Simulation summary

| crystal | space group | case | functional | remark | highest Γ-point phonon frequency [cm^-1] |
|---|---|---|---|---|---|
| FePTe | P21/c, #14 | on the lattice of FeAsTe | PBEsol | without LO-TO splitting | 387 |